Within r²SCAN+U, KAgPuBr5 (C2/c) is found to have a Pu atomic magnetic moment μ(Pu) of 4.82 Bohr magnetons.

CeIr$_2$Ge$_2$ (P4/nmm) was studied in r²SCAN, where its Ce atomic magnetic moment μ(Ce) equals 0.80 Bohr magnetons.

NaPb$_2$PuBr$_8$ (P$\bar{1}$) was studied in r²SCAN+rVV10, where its Pu atomic magnetic moment μ(Pu) equals 4.81 Bohr magnetons.

MgHfCo$_4$ (F$\bar{4}$3m) was studied in r²SCAN, where its Mg atomic magnetic moment μ(Mg) equals -0.07 Bohr magnetons, its Hf atomic magnetic moment μ(Hf) equals -0.35 Bohr magnetons and its Co atomic magnetic moment μ(Co) equals 1.64 Bohr magnetons.

Within r²SCAN, Ni$_4$PtSn (P6/mmm) is found to have a Ni atomic magnetic moment μ(Ni) of 0.56 Bohr magnetons and a Pt atomic magnetic moment μ(Pt) of 0.13 Bohr magnetons.

Fe$_5$Ni$_6$Zn (Immm) was studied in r²SCAN, where its Zn atomic magnetic moment μ(Zn) equals -0.05 Bohr magnetons.

Mn$_2$UPuO$_8$ (Cmmm) was studied in r²SCAN+U, where its Mn atomic magnetic moment μ(Mn) equals 3.70 Bohr magnetons, its U atomic magnetic moment μ(U) equals 0.20 Bohr magnetons and its Pu atomic magnetic moment μ(Pu) equals 2.93 Bohr magnetons.

Within r²SCAN+rVV10, BaAmCl$_6$ (R$\bar{3}$) is found to have an Am atomic magnetic moment μ(Am) of 5.12 Bohr magnetons and a Cl atomic magnetic moment μ(Cl) of -0.07 Bohr magnetons.

Sc$_2$HfCo$_3$ (P4/mmm) was studied in r²SCAN, where its Sc atomic magnetic moment μ(Sc) equals -0.34 Bohr magnetons and its Hf atomic magnetic moment μ(Hf) equals -0.26 Bohr magnetons.

Ca$_2$Ni$_3$RhSn$_4$ (P$\bar{4}$m2) was studied in r²SCAN, where its Rh atomic magnetic moment μ(Rh) equals 0.13 Bohr magnetons.

CoCr$_3$(PO$_4$)$_6$ (P1) was studied in r²SCAN+U, where its Co atomic magnetic moment μ(Co) equals 2.98 Bohr magnetons.

SrCuVSe$_3$ (P2$_1$/m) was studied in r²SCAN, where its Cu atomic magnetic moment μ(Cu) equals -0.09 Bohr magnetons and its V atomic magnetic moment μ(V) equals 2.05 Bohr magnetons.

Within r²SCAN+rVV10, CmAs (Fm-3m) is found to have a magnetic moment per Cm site of 6.80 Bohr magnetons and an As atomic magnetic moment μ(As) of -0.12 Bohr magnetons.

Ba$_8$InAl$_2$ (Immm) was studied in r²SCAN, where its In atomic magnetic moment μ(In) equals -0.04 Bohr magnetons and its Al atomic magnetic moment μ(Al) equals -0.07 Bohr magnetons.

NaPb$_2$MnBr$_8$ (P2/m) was studied in r²SCAN+U+rVV10, where its Pb atomic magnetic moment μ(Pb) equals -0.04 Bohr magnetons and its Mn atomic magnetic moment μ(Mn) equals 4.38 Bohr magnetons.

KNiIrBr$_6$ (P312) was studied in r²SCAN+U+rVV10, where its Ni atomic magnetic moment μ(Ni) equals 1.64 Bohr magnetons and its Br atomic magnetic moment μ(Br) equals 0.04 Bohr magnetons.